Calculated properties

crystal & space group & case & functional & result \\
\hline
tetragonal Sc2NiGa & P4/mmm, no. 123 & - & PBEsol & volume 17 Å³ per atom \\
IrCo3Ni2 & P3m1 & (11-20) surface, 3.8 Å film & LDA & density of states within about 0.2 eV of the Fermi level 1.737 states/eV per atom; spin polarisation near the Fermi level -46.43 %; largest spin moment on one atom 1.896 μB \\
cubic V & Fd-3m, no. 227 & (001) surface plane, 8.0 Å thick & r2SCAN & density of states within about 0.2 eV of the Fermi level 1.060 states/eV per atom \\
hexagonal Ni2Cu7 & P-62m, no. 189 & palladium substitutional on copper (Pd_Cu) (13-fold site), doped with 7.14% palladium & PBEsol & density of states within about 0.4 eV of the Fermi level 0.701 states/eV per atom \\
Ag2V3S6Te & P-62m & N substituting for S (4-fold site), 5.56% N & PBEsol+DMFT & largest lasting moment of a d shell in the paramagnet 0.335 μB; largest instantaneous moment of a d shell 1.851 μB \\
MgAl2Se4 & - & germanium substitutional on aluminum (Ge_Al) in a sheet, 1 out of 8 & PBEsol & substitution energy 2.1 eV \\
ZrAg5 & C2/m & - & r²SCAN+SOC & density of states within about 0.2 eV of the Fermi level 0.455 states/eV per atom \\
TiSbSe4 & C2/m & sheet, 1 layer & LDA & work function 5.6 eV \\
orthorhombic RbInPo & Cmcm, no. 63 & (001) surface plane, 5.5 Å thick & PBEsol & surface energy 0.3 J/m² \\
chalcopyrite ZnSiP2 & I-42d & Ru substituting for Si, 25% Ru & HSE06 & lattice constant a 5.397 Å; lattice constant c 10.52 Å; mean distance from the doped site to its 4 nearest neighbours 2.249 Å; change in volume per atom 0.244 % \\
MgSc3Ir2 & P4/mmm & Cd substituting for Mg, 1 in 4 & EV93 & density of states within about 0.4 eV of the Fermi level 0.536 states/eV per atom \\
monoclinic Sr2NbN3 & C2/c, no. 15 & (001) surface plane, 6.2 Å thick & r2SCAN & ionization potential 3.9 eV \\
monoclinic Zr5S2 & C2/c, no. 15 & - & r2SCAN & volume 20 Å³ per atom \\
IrBiSe & P21/c & (010) surface, 9.5 Å film & BEEF-vdW & density of states within about 0.2 eV of the Fermi level 0.655 states/eV per atom \\
K2NiF4-type K2ZnF4 & - & neutral vacant fluorine site (Va_F) (2-fold site), supercell size: 35 atoms & HSE06 & theoretical widest gap near the Fermi level 4.370 eV; theoretical gap between filled and empty levels 1.326 eV; net spin moment of the cell 1 μB; largest spin moment on one atom 0.113 μB \\
tetragonal Ti4Rh8NiPd3 & I4/mmm, no. 139 & - & BEEF-vdW & density of states within about 0.4 eV of the Fermi level 0.898 states/eV per atom \\